First-principles data

## adsorbate-free Ru (0001) facet, surface Ru atom (bonded to 9 Ru, and to C of the adsorbate; level with the adsorbate-free surface's top heavy atom; one of 2 alike) beside intact adsorbed CoCp2, coverage 0.99 × 10¹⁴ cm⁻²
r²SCAN on r²SCAN+rVV10 geometries results
remark: may be in another magnetic state
Bader atomic charge q(Ru) in the electronic ground state: 0.04 e
atoms-in-molecules (AIM) charge on Ru with the core vacancy present and its charge counted: -0.23 e